With DD-r2SCAN, we obtain for Cu at an interstitial site (Cu(i)) in alpha-Al2O3 (overall spin moment 1 μB when the defect charge is 0, 0 μB when it is -1, metastable arrangement when it is 0) (remark: one charge is never the lowest (negative U); such values missed their lab check) a vertical luminescence energy for conduction-band electron capture, initial defect charge 0 of 0.12 eV, an E_abs for electron photoemission to the conduction band from q = -1 (vertical) of 4.81 eV, a vertical emission energy for recombination of a valence band hole with the defect in charge state -1 of 5.34 eV and a vertical photoionisation energy for hole release from charge state 0 of 10.03 eV.
With HISS, we obtain for a Cr-for-Ti substitution (Cr(Ti)) in anatase TiO2 in No. 141 (total spin moment of 1 μB in the +1 charge state and 2 μB in the 0 charge state) (remark: the host also self-traps holes; such values missed their lab check) a vertical emission energy for recombination of a valence band hole with the defect in charge state 0 of 0.09 eV and a vertical photoionisation energy for hole release from charge state +1 of 2.76 eV.
Calculations on a Sb-for-Zr substitution (Sb(Zr)) in m-ZrO2 (total spin moment of 1 μB in the 0 charge state and 0 μB in the -1 charge state) with DFT (r2SCAN) (remark: one charge is never the lowest (negative U); such energies were too low in their lab check) yield a vertical luminescence energy for conduction-band electron capture, initial defect charge 0 of 0.91 eV and an E_abs for electron photoemission to the conduction band from q = -1 (vertical) of 2.98 eV.
With DFT (r2SCAN), we obtain for a W-for-Hf substitution paired with an O vacancy defect (W(Hf)–Vac(O)) in monoclinic HfO2 (on a 3-coordinated O (⟨O–Hf⟩ = 2.08 Å), M = 2 μB (q = +2) and 1 μB (q = +1), metastable structure at q = +2, +1) (remark: such energies were too low in their lab check) a vertical luminescence energy for conduction-band electron capture, initial defect charge +2 of 1.10 eV and an E_abs for electron photoemission to the conduction band from q = +1 (vertical) of 2.91 eV.
With hybrid DFT (HSE06), we obtain for Ti on W's site in 2H-WSe2 in P63/mmc (net spin 0 μB at charge 0 and 1 μB at charge -1) (remark: the spin is unsure; such energies were too low in their lab check) a vertical luminescence energy for conduction-band electron capture, initial defect charge 0 of 1.26 eV, an E_abs for electron photoemission to the conduction band from q = -1 (vertical) of 1.30 eV, a vertical emission energy for recombination of a valence band hole with the defect in charge state -1 of 0.14 eV and a vertical photoionisation energy for hole release from charge state 0 of 0.18 eV.
With hybrid DFT (HSE06), we obtain for Al on Si's site next to a vacancy of Si in 4H-SiC in P63mc (on the hexagonal site of Si and the quasi-cubic site of Si, net spin 1 μB at charge 0 and 2 μB at charge -1, in a metastable form at charge 0) (remark: the same atoms are lower as another defect; may be a broken-symmetry spin state; the spin is unsure; the pair isn't bound at some charges; such energies were too low in their lab check) a vertical luminescence energy for conduction-band electron capture, initial defect charge 0 of 2.22 eV, an E_abs for electron photoemission to the conduction band from q = -1 (vertical) of 2.79 eV, a vertical emission energy for recombination of a valence band hole with the defect in charge state -1 of 0.35 eV and a vertical photoionisation energy for hole release from charge state 0 of 0.92 eV.
With hybrid DFT (HSE06), we obtain for a Si-vacancy complex (Si(C)–Vac(C)) in diamond (C) (total spin moment of 2 μB in the 0 charge state and 1 μB in the -1 charge state) (remark: such energies were too low in their lab check) a vertical luminescence energy for conduction-band electron capture, initial defect charge 0 of 3.73 eV, an E_abs for electron photoemission to the conduction band from q = -1 (vertical) of 3.95 eV, a vertical emission energy for recombination of a valence band hole with the defect in charge state -1 of 1.34 eV and a vertical photoionisation energy for hole release from charge state 0 of 1.57 eV.
Calculations on a vacancy of Hf in HfZrO4 in Pc (net spin 0 μB at charge 0 and 1 μB at charge -1) with DD-r2SCAN (remark: the same atoms are lower as another defect; a lower electronic state was found; such values missed their lab check) yield a vertical luminescence energy for conduction-band electron capture, initial defect charge 0 of 0.37 eV.
Calculations on P on Si's site next to a vacancy of N in beta-Si3N4 in P63/m (on the N site with 3 Si neighbours at a mean 1.74 Å, net spin 0 μB at charge +2 and 1 μB at charge +1) with DD-r2SCAN (remark: one charge is never the lowest (negative U); such values missed their lab check) yield a vertical luminescence energy for conduction-band electron capture, initial defect charge +2 of 3.43 eV, an E_abs for electron photoemission to the conduction band from q = +1 (vertical) of 6.41 eV, a vertical emission energy for recombination of a valence band hole with the defect in charge state +1 of 0.54 eV and a vertical photoionisation energy for hole release from charge state +2 of 3.52 eV.
Calculations on a Zn-for-Sn substitution (Zn(Sn)) in rutile SnO2 in No. 136 (total spin moment of 1 μB in the -1 charge state and 0 μB in the -2 charge state) with DD-r2SCAN (remark: such values missed their lab check) yield a vertical luminescence energy for conduction-band electron capture, initial defect charge -1 of 0.71 eV, an E_abs for electron photoemission to the conduction band from q = -2 (vertical) of 3.14 eV, a vertical emission energy for recombination of a valence band hole with the defect in charge state -2 of 0.85 eV and a vertical photoionisation energy for hole release from charge state -1 of 3.28 eV.
With hybrid DFT (HSE06), we obtain for a Ni-for-B substitution (Ni(B)) in c-BAs (total spin moment of 2 μB in the -1 charge state and 1 μB in the -2 charge state) (remark: such energies were too low in their lab check) a vertical luminescence energy for conduction-band electron capture, initial defect charge -1 of 0.07 eV, an E_abs for electron photoemission to the conduction band from q = -2 (vertical) of 0.35 eV, a vertical emission energy for recombination of a valence band hole with the defect in charge state -2 of 1.47 eV and a vertical photoionisation energy for hole release from charge state -1 of 1.75 eV.
With DD-r2SCAN, we obtain for a Co-for-Si substitution (Co(Si)) in N2 O1 Si2 in No. 36 (total spin moment of 4 μB in the -1 charge state and 3 μB in the -2 charge state) (remark: such values missed their lab check) a vertical luminescence energy for conduction-band electron capture, initial defect charge -1 of 2.99 eV, an E_abs for electron photoemission to the conduction band from q = -2 (vertical) of 4.65 eV, a vertical emission energy for recombination of a valence band hole with the defect in charge state -2 of 3.40 eV and a vertical photoionisation energy for hole release from charge state -1 of 5.06 eV.
Calculations on a Hf-for-Al substitution paired with a N vacancy defect (Hf(Al)–Vac(N)) in Al1 N1 (total spin moment of 1 μB in the -1 charge state and 0 μB in the -2 charge state) with hybrid DFT (HSE06) (remark: such energies were too low in their lab check) yield a vertical luminescence energy for conduction-band electron capture, initial defect charge -1 of 0.13 eV, an E_abs for electron photoemission to the conduction band from q = -2 (vertical) of 1.42 eV, a vertical emission energy for recombination of a valence band hole with the defect in charge state -2 of 4.17 eV and a vertical photoionisation energy for hole release from charge state -1 of 5.46 eV.
Calculations on a vacancy of Ge next to a vacancy of Ge in zinc-blende SiGe in F-43m (an ordered alloy, net spin 0 μB at charge 0 and 1 μB at charge -1) with DD-r2SCAN (remark: the same atoms are lower as another defect; the spin is unsure; may be a broken-symmetry spin state; such values missed their lab check) yield a vertical luminescence energy for conduction-band electron capture, initial defect charge 0 of 0.49 eV, an E_abs for electron photoemission to the conduction band from q = -1 (vertical) of 0.85 eV, a vertical emission energy for recombination of a valence band hole with the defect in charge state -1 of 0.24 eV and a vertical photoionisation energy for hole release from charge state 0 of 0.61 eV.
Calculations on an Al-for-Si substitution (Al(Si)) in zircon-type ZrSiO4 (total spin moment of 1 μB in the 0 charge state and 0 μB in the -1 charge state) with DFT (r2SCAN) (remark: the same atoms are lower as another defect; such energies were too low in their lab check) yield a vertical luminescence energy for conduction-band electron capture, initial defect charge 0 of 4.73 eV and a vertical photoionisation energy for hole release from charge state 0 of 0.51 eV.
With DD-r2SCAN, we obtain for a Mn-for-Ga substitution (Mn(Ga)) in Ga1 P1 (total spin moment of 4 μB in the 0 charge state and 5 μB in the -1 charge state) (remark: such values missed their lab check) a vertical luminescence energy for conduction-band electron capture, initial defect charge 0 of 1.90 eV, an E_abs for electron photoemission to the conduction band from q = -1 (vertical) of 2.08 eV, a vertical emission energy for recombination of a valence band hole with the defect in charge state -1 of 0.28 eV and a vertical photoionisation energy for hole release from charge state 0 of 0.46 eV.
Calculations on substitutional Se paired with Ni at an interstitial site (Se(Si)–Ni(i)) in Si (total spin moment of 0 μB in the +2 charge state and 1 μB in the +1 charge state) with DD-r2SCAN (remark: such values missed their lab check) yield a vertical luminescence energy for conduction-band electron capture, initial defect charge +2 of 0.71 eV, an E_abs for electron photoemission to the conduction band from q = +1 (vertical) of 0.82 eV, a vertical emission energy for recombination of a valence band hole with the defect in charge state +1 of 0.33 eV and a vertical photoionisation energy for hole release from charge state +2 of 0.44 eV.
With HISS, we obtain for a B-vacancy complex (B(Ge)–Vac(Ge)) in Ge (total spin moment of 0 μB in the -1 charge state and 1 μB in the -2 charge state) (remark: the spin is unsure; the pair isn't bound at some charges; such values missed their lab check) a vertical luminescence energy for conduction-band electron capture, initial defect charge -1 of 0.39 eV, an E_abs for electron photoemission to the conduction band from q = -2 (vertical) of 0.61 eV, a vertical emission energy for recombination of a valence band hole with the defect in charge state -2 of 0.46 eV and a vertical photoionisation energy for hole release from charge state -1 of 0.67 eV.
With HISS, we obtain for As on In's site in zinc-blende InP in F-43m (net spin 1 μB at charge +1 and 0 μB at charge 0) (remark: such values missed their lab check) a vertical luminescence energy for conduction-band electron capture, initial defect charge +1 of 0.39 eV, an E_abs for electron photoemission to the conduction band from q = 0 (vertical) of 0.80 eV, a vertical emission energy for recombination of a valence band hole with the defect in charge state 0 of 0.93 eV and a vertical photoionisation energy for hole release from charge state +1 of 1.34 eV.
With hybrid DFT (HSE06), we obtain for Cd on In's site in bixbyite In2O3 in Ia-3 (on the In site with 6 O neighbours at a mean 2.19 Å, net spin 1 μB at charge 0 and 0 μB at charge -1) (remark: the host also self-traps holes; such energies were too low in their lab check) a vertical emission energy for recombination of a valence band hole with the defect in charge state -1 of 0.33 eV and a vertical photoionisation energy for hole release from charge state 0 of 1.51 eV.
Calculations on a vacancy of Ga next to interstitial H in beta-Ga2O3 in C2/m (on the Ga site with 4 O neighbours at a mean 1.84 Å, net spin 1 μB at charge -1 and 0 μB at charge -2, in a metastable form at charge -1) with DD-r2SCAN (remark: such values missed their lab check) yield a vertical luminescence energy for conduction-band electron capture, initial defect charge -1 of 1.74 eV and an E_abs for electron photoemission to the conduction band from q = -2 (vertical) of 4.56 eV.
With HISS, we obtain for a B-for-Si substitution paired with Cu at an interstitial site (B(Si)–Cu(i)) in alpha-quartz SiO2 in No. 154 (total spin moment of 1 μB in the +1 charge state and 0 μB in the 0 charge state) (remark: such values missed their lab check) a vertical luminescence energy for conduction-band electron capture, initial defect charge +1 of 4.30 eV, an E_abs for electron photoemission to the conduction band from q = 0 (vertical) of 6.95 eV, a vertical emission energy for recombination of a valence band hole with the defect in charge state 0 of 2.02 eV and a vertical photoionisation energy for hole release from charge state +1 of 4.68 eV.
With HISS, we obtain for Co on Ge's site in rutile GeO2 in P42/mnm (net spin 1 μB at charge 0 and 0 μB at charge -1) (remark: such values missed their lab check) a vertical luminescence energy for conduction-band electron capture, initial defect charge 0 of 2.90 eV, an E_abs for electron photoemission to the conduction band from q = -1 (vertical) of 4.45 eV, a vertical emission energy for recombination of a valence band hole with the defect in charge state -1 of 0.59 eV and a vertical photoionisation energy for hole release from charge state 0 of 2.14 eV.
With DD-r2SCAN, we obtain for a Fe-for-Ga substitution paired with an In-for-Ga substitution (Fe(Ga)–In(Ga)) in Ga1 N1 (overall spin moment 5 μB when the defect charge is 0, 4 μB when it is -1, metastable arrangement when it is -1) (remark: such values missed their lab check) a vertical luminescence energy for conduction-band electron capture, initial defect charge 0 of 0.06 eV, an E_abs for electron photoemission to the conduction band from q = -1 (vertical) of 1.16 eV, a vertical emission energy for recombination of a valence band hole with the defect in charge state -1 of 2.53 eV and a vertical photoionisation energy for hole release from charge state 0 of 3.64 eV.
Calculations on an In-for-Zn substitution paired with an O vacancy defect (In(Zn)–Vac(O)) in O1 Zn1 (total spin moment of 1 μB in the +2 charge state and 0 μB in the +1 charge state) with HISS (remark: one charge is never the lowest (negative U); the pair isn't bound at some charges; such values missed their lab check) yield a vertical luminescence energy for conduction-band electron capture, initial defect charge +2 of 1.27 eV, an E_abs for electron photoemission to the conduction band from q = +1 (vertical) of 3.41 eV, a vertical emission energy for recombination of a valence band hole with the defect in charge state +1 of 0.06 eV and a vertical photoionisation energy for hole release from charge state +2 of 2.19 eV.
Calculations on Cu on Ti's site in tetragonal SrTiO3 in I4/mcm (net spin 1 μB at charge +2 and 0 μB at charge +1) with DFT (r2SCAN) (remark: depends on the cell's size; may include a distortion of the host itself; such energies were too low in their lab check) yield a vertical luminescence energy for conduction-band electron capture, initial defect charge +2 of 1.30 eV and a vertical photoionisation energy for hole release from charge state +2 of 1.00 eV.
With DFT (r2SCAN), we obtain for a C-for-La substitution (C(La)) in hexagonal La2O3 in No. 164 (total spin moment of 1 μB in the -4 charge state and 0 μB in the -5 charge state) (remark: the same atoms are lower as another defect; an unsure charge correction; the host also self-traps holes; such energies were too low in their lab check) a vertical emission energy for recombination of a valence band hole with the defect in charge state -5 of 2.70 eV.